First-principles data

Crystal	Space group	experiment	Functional	Result
MgAl2GeAs4	I-42m	-	r2SCAN+rVV10	mass density 3.98 g cm⁻³; E_coh 3.67 eV/atom
La2CuPaO6	P63/mmc	-	r2SCAN	mass density 7.03 g cm⁻³; formation energy ΔE_cp relative to the most competing phases 4 meV per atom; E_coh 6.91 eV/atom
Bi(OH)S	P21	-	r2SCAN+D4	mass density 6.78 g cm⁻³; formation energy ΔE_cp relative to the most competing phases 35 meV per atom
RbAsH2	C2	-	r2SCAN+rVV10	mass density 2.94 g cm⁻³; formation energy ΔE_cp relative to the most competing phases -14 meV per atom; E_coh 2.45 eV/atom
ordered CuI0.5Br0.5	I-42d	-	r2SCAN+rVV10	mass density 5.68 g cm⁻³; formation energy ΔE_cp relative to the most competing phases 44 meV per atom; E_coh 3.03 eV/atom
Rh2O3(III)	-	density 8.19 g/cm³ (III, orthorhombic, X-ray density, metastable at room temperature, X-ray diffraction)	r2SCAN	mass density 8.13 g cm⁻³; formation energy ΔE_cp relative to the most competing phases -33 meV per atom; E_coh 4.77 eV/atom
Rh3InN	Pm-3m	-	PBEsol	mass density 10.83 g cm⁻³; electronic density of states at the Fermi level N(E_F) 1.10 per eV per atom
β-GaS	P63/mmc	density 3.75 g/cm³ (hexagonal)	r2SCAN+rVV10	mass density 3.93 g cm⁻³; formation energy ΔE_cp relative to the most competing phases -91 meV per atom; E_coh 3.83 eV/atom